First-principles data

Compound & Space group & Method & Remark & Formation energy [eV per atom] \\
\hline
CoPtGeSi & Pmc2$_{1}$ & GGA-PBEsol & - & -0.57 \\
Sn$_{4}$GeS$_{4}$Se$_{6}$ & P3m1 & r²SCAN & doubtful: it includes the strain energy of another functional's geometry & -0.38 \\